With r²SCAN, we obtain for an O vacancy (charge +2) in amorphous In-Ga-Zn-O (In:Ga:Zn = 1:1:2) (remark: not checked against measurements; a learned potential made the glass; without the cell's charged background, about 0.2 eV higher per unit of positive charge; with the core hole its sign may differ; some sites aren't minima in HSE06; most sites include a lasting rearrangement of the glass) an average over 19 defect sites of the mean initial-state O 1s core-level binding-energy shift of O atoms within 4 Å of the defect, relative to the same atoms without the defect of 0.21 eV, an initial-state O 1s BE shift (avg. over O within 4 Å of the defect vs. same atoms without it, min. of 19 sites) of -0.36 eV and an initial-state O 1s core-electron binding energy shift (ΔCEBE) from the same atoms in the defect-free host, averaged over O within 4 Å of the defect, maximum of 19 sites sampled of 0.39 eV.
With PBEsol on HSE06 geometries, we obtain for the Mn_{i} defect in elemental silicon-I (charge +1, spin 2, about C3v symmetry, nucleus: Si with 4 Si at 2.34 to 2.41 Å and 1 Mn at 2.47 Å, 2.47 Å from the atom with the most spin, mean of 3 alike) (remark: the isotropic part lacks core polarization) an isotropic ²⁹Si hyperfine parameter A_iso of 3.98 MHz and an A_dip(²⁹Si) (A∥ = A_iso + 2A_dip) of 1.35 MHz.
Calculations on the F_{i} defect in wurtzite gallium mononitride [P6_3mc, #186] (charge 0, spin 1/2, about Cs symmetry, nucleus: Ga with 4 N at 1.96 to 1.97 Å, 2.63 Å from the atom with the most spin) with r2SCAN on HSE06 geometries (remark: this charge is never the stable one) yield a C_Q(⁶⁹Ga) of 4.28 MHz and a N↑ − N↓ in the atom's Voronoi cell of -0.002 electrons.
With r2SCAN+rVV10, we obtain for Mg-substituted polar orthorhombic Hf0.5Zr0.5O2 with Mg on 3.12% of cation sites and 1.56% of the O sites vacant to compensate it ((111)-oriented film at -2% biaxial strain, single Zr16Hf15MgO63 special quasirandom structure, lowest unconstrained polarization-switching path found for 32 formula units) (remark: not checked against measurements) a polarization reversal barrier of 27.2 meV per formula unit.
Calculations on the H_{i}–C_{Si} pair in 4H-carborundum [P6_3mc, #186] (ground-state configuration in each charge state) with r²SCAN (remark: not checked against measurements) yield a lowest principal elastic dipole moment at charge 0 (positive sign: defect expands the lattice) of -12.7 eV, a middle principal value of the elastic dipole tensor P_ij at q = 0 (positive = expands the crystal) of -10.5 eV and a largest eigenvalue of the defect force-dipole tensor at charge 0 (positive when the defect expands the lattice) of 11.9 eV.
Calculations on gaseous W(CO)3(N2)⁻ (doublet, anion of: tricarbonyl(dinitrogen)tungsten) with ωB97X-D3(BJ) yield a largest C–W–N bond angle of 147 °.
With PBEsol on HSE06+D3(BJ) geometries, we obtain for an O dangling bond (backed by one Si) (charge +1; 0.3 Å into the amorphous SiO2 from the interface; nearest its centre are O at 0.0 Å, S at 1.6 Å and Si at 1.7 Å) in a stack of amorphous SiO2 on monolayer MoS2 (remark: atoms' shifts narrowly missed their lab check; one small model of the interface; atoms move off their sites) an initial-state contribution to the defect-induced Mo 3d binding-energy shift of an atom 3.4 Å from the defect's center of 0.49 eV, an initial-state contribution to the defect-induced S 2p binding-energy shift of an atom 3.5 Å from the defect's center of 0.51 eV, an initial-state contribution to the defect-induced S 2p binding-energy shift of an atom 3.6 Å from the defect's center of 0.53 eV, a mean initial-state Mo 3d core-electron binding energy shift (ΔCEBE) induced by the defect on 2 atoms lying 3.6 Å from its centre of 0.53 eV, a mean initial-state S 2p core-electron binding energy shift (ΔCEBE) induced by the defect on 2 atoms lying 3.7 Å from its centre of 0.51 eV and an initial-state contribution to the defect-induced Si 2p binding-energy shift of an atom 4.1 Å from the defect's center of 0.57 eV.
With ωB97M-V//ωB97X-D3(BJ), we obtain for the gas-phase dissociative ionization e⁻ + HNsBu2 → CH3CH2CH(CH3)NH⁺ (rearranged) + CH3CHCH2CH3 + 2 e⁻ (parent molecule: di-sec-butylamine) a thermochemical reaction threshold ΔE(0 K) of 8.10 eV.
Calculations on a Ga atom (bonded to 4 O at 1.80 to 1.88 Å) in amorphous In-Ga-Zn-O (In:Ga:Zn = 2:2:1) (melt-quench model no. 3, without defects) with r²SCAN (remark: such values missed their lab check; a learned potential made the glass) yield a ⁷¹Ga quadrupolar coupling constant C_Q of 15.6 MHz and an asymmetry parameter η of the electric field gradient tensor of 0.80.
With transition-state theory on r2SCAN+rVV10, we obtain for the reaction HfCp(OMe)3 → C8H13HfO3* + H* (by C-H scission; HfCp(OMe)3 = (cyclopentadienyl)trimethoxohafnium) at a full inhibitor layer of (dimethylamino)trimethylsilane (bound by SiMe3(NMe2) → SiC5H14N* + ½ H2; 2.0 per nm²), less one molecule per cell, on bare W(110) (1.48 nm² cell, gas at 10 Pa) (remark: not checked against measurements; other bonds change too; with estimated vibrations) a log10 k_r (reverse reaction, k_r in s⁻¹) at 250 °C of -9.4.
Calculations on the reaction Ru(EtCp)(dmpd) → C14H19Ru* + H* (by C-H scission; Ru(EtCp)(dmpd) = (2,4-dimethylpentadienyl)(ethylcyclopentadienyl)ruthenium) at a full inhibitor layer of 3-hexyne (bound by hexyne → C6H9* + ½ H2; 3.2 per nm²) on bare Ru(0001) (1.57 nm² cell, gas at 10 Pa) with transition-state theory on rev-vdW-DF2//r2SCAN+rVV10 (remark: not checked against measurements; a product has no bond to the surface, and might desorb; with estimated vibrations) yield a log10 k_r (reverse reaction, k_r in s⁻¹) at 250 °C of 3.5.
Calculations on Cu_6 adsorbed on pristine CoSi2(111) with an outermost Si-Co-Si trilayer (energetically preferred flat adsorption geometry) with r2SCAN+rVV10 yield a shortest intracluster Cu–Cu distance of 2.44 angstrom, a distance to the nearest surface Si atom of 2.37 angstrom, a Σq_Bader over the cluster atoms of 0.01 e, a μ_spin(cluster), Hirshfeld of 0.0 μB and an E_adh, frozen free-cluster reference (positive = bound) of 16.82 eV.
Calculations on the gas-phase reaction Ru(chd)(CO)2 + Si(OH)2(OSiH3)2 → RuH(OSi(OH)(OSiH3)2)(chd)(CO)2 (second reactant: a molecular model of a geminal silanol; surface modeled: silica; chd: 1,3-cyclohexadiene) with PW6B95-D3(BJ)//ωB97X-D3(BJ) (remark: not checked against measurements) yield a Δ‡H at 298 K (singlet PES, referenced to separated reactants) of 66.2 kJ/mol.
Calculations on off-center Cl_Si in zirconium monosilicide [Cmcm, #63] with RPBE (remark: not checked against measurements) yield a relative formation energy of Cl (most stable site = 0) under extreme Zr-rich conditions, at which a native defect forms at no energy cost of 0.00 eV, a relative formation energy of Cl (most stable site = 0) under extreme Si-rich conditions, at which a native defect forms at no energy cost of 1.16 eV and a formation energy relative to the most stable Cl site, at the midpoint of the chemical potential range of 0.00 eV.
Calculations on the gas-phase reaction Ru(EtCp)(dmpd) + Si(OH)4 → Ru(OSi(OH)3)(dmpd) + EtCpH (second reactant: a molecular model of a silanol, in a model with no Si-H; surface modeled: silica; EtCpH: 1-ethylcyclopentadiene, dmpd: 2,4-dimethylpentadienyl) with ωB97M-V//ωB97X-D3(BJ) (remark: not checked against measurements; the saddle lies below the separated products; part of the path wasn't followed, so the barrier may be higher) yield a Δ‡H at 298 K (singlet PES, referenced to separated reactants) of 152.4 kJ/mol.
Calculations on adsorbed NH2NH on Hf/N-terminated HfN(100) with rev-vdW-DF2 (remark: this method missed its lab check; the program warned about an electronic state) yield an energy of formation from NH3(g) and H2(g) of 0.11 eV.
Calculations on wurtzite AlN doped with 25% Sb on the cation sites (unstressed, disorder represented by a single Al36Sb12N48 quasirandom cell) with r2SCAN+rVV10 yield a mass density of 4.542 g/cm3, an effective polar phonon frequency (⊥ c) of 385 1/cm and an effective frequency of polar phonons polarized along c of 432 1/cm.
Calculations on a Ga atom (bonded to 4 O; 3.83 Å from the defect) at an O vacancy holding one H (charge -1; as H on metal; the missing O was bonded to 3 Ga; nearest metals Ga at 1.7 Å, Ga at 1.9 Å, Ga at 2.3 Å, Ga at 3.4 Å and Ga at 3.6 Å) in amorphous Ga2O3 with LAK on r2SCAN geometries (remark: such values missed their lab check; a learned potential made the glass; metals trap two of the electrons, and in HSE06 such forms are almost never as stable as charge +1) yield a ⁷¹Ga quadrupolar coupling constant C_Q of 23.8 MHz.
With r2SCAN + T-matrix and Boltzmann transport, we obtain for Ta on Al's site in alpha-Al2O3 [R-3c] (charge +2, no free-carrier scattering, 1e20 defects/cm³, averaged over directions) (remark: this method missed its lab check on dopants that give free carriers; may not be converged in the phonon mesh) a lattice thermal conductivity at 300 K with defect scattering from the mass difference only of 28.0 W/m-K.
With rev-vdW-DF2, we obtain for CN* on Al-terminated θ-CuAl2(001) (1.46 nm² of surface per periodic cell) (remark: not checked against measurements; the surface itself rearranges; lies above a mixture of thinner and denser layers in rev-vdW-DF2) an average formation energy ΔE_form per adsorbed species at 5.5 adsorbates/nm², with gaseous CH4, NH3 and H2 as references of 2.28 eV and an average formation energy ΔE_form per adsorbed species at 8.2 adsorbates/nm², with gaseous CH4, NH3 and H2 as references of 2.40 eV.
Calculations on one Rh atom on free-standing monolayer h-BN with a single B vacancy with rev-vdW-DF2 on r2SCAN+rVV10 geometries (remark: the same calculation in r2SCAN+rVV10 missed its lab check) yield an adsorption energy at the most stable site, relative to the isolated atom (positive = bound) of 8.99 eV, a saddle-point energy for passing through, measured from the free-atom limit of -6.51 eV, an energy change from an adatom on the pristine sheet to the most stable site of -7.66 eV and an energy relative to an adatom on the pristine sheet at the transition state for passing through of -5.18 eV.
With HSE06, we obtain for N_O in amorphous In-Ga oxide (In:Ga = 2:1) (averaged over 3 sites with the defect anion coordinated by 3 In and 1 Ga, E_F at the CBM, referenced to ½N2 and ½O2) (remark: a learned potential made the glass; not checked against measurements, and a related check on crystals missed) a defect formation energy E^f[X^q] for q = -1 of 4.17 eV.
With HSE06 on r2SCAN geometries, we obtain for an O atom (bonded to 2 In and 1 Ga at 1.81 to 2.09 Å) in amorphous In-Ga-Zn-O (In:Ga:Zn = 2:1:1) (melt-quench model no. 5, without defects) (remark: such values missed their lab check; a learned potential made the glass) a ¹⁷O C_Q of 4.57 MHz.
With PBE0-D3(BJ)/SMD//B3LYP-D4 with no outer waters and a literature proton hydration energy, we obtain for the aqueous half-reaction [Ru(NH3)3(H2O)3]³⁺ + e⁻ ⇌ [Ru(NH3)3(H2O)3]²⁺ (remark: the same calculation in ωB97M-V/SMD missed its lab check; the method's mean absolute error on like measurements is 0.38 V) a standard reduction potential E° versus the standard hydrogen electrode of 0.44 V.